First-principles data

1. a-InGaZnO₄, O atom (bonded to 1 Ga and 2 Zn; 3.71 Å from the defect) at an O vacancy holding one H (charge -1; as H on metal; the missing O was bonded to 2 Ga and 1 Zn; nearest metals Ga at 1.6 Å, Zn at 1.6 Å, Ga at 1.9 Å, Zn at 3.6 Å and Ga at 3.8 Å): r²SCAN (remark: such values missed their lab check; a learned potential made the glass; metals trap two of the electrons, and in HSE06 such forms are almost never as stable as charge +1; includes a lasting rearrangement of the glass) ¹⁷O quadrupole coupling constant (C_Q) 6.20 MHz, quadrupolar asymmetry 0.33